Calculated properties

r2SCAN+rVV10 predicts that a free-standing Hf<sub>0.5</sub>Zr<sub>0.5</sub>O<sub>2</sub> slab (parent phase: polar orthorhombic Pca21, orientation: (101), cation layers: 8) (polar c axis, alternating Hf/Zr planes, 3 × (O → NH) per 37 Å² surface cell on each side) (remark: not checked against measurements; it may have no barrier to the lower form; sensitive to the arrangement of H; only metastable; the k-mesh can miss a band edge) has an electron affinity from the bulk CBM at the positive polar surface of 0.62 eV and a bulk-referenced electron affinity (negative polarization face) of 2.45 eV.
one-shot HSE06 on r2SCAN+rVV10 orbitals and geometries predicts that an isolated slab with 2 metal-atom layers built from bulk P21/c ZrO<sub>2</sub> in the (001) orientation (after adsorption of 2 H<sub>2</sub>O per 27 Å² on each of the two surfaces) (remark: not checked against measurements; sensitive to the arrangement of H; the k-mesh can miss a band edge) has a depth of the bulk conduction band minimum below the mean vacuum level of the two faces of 1.80 eV.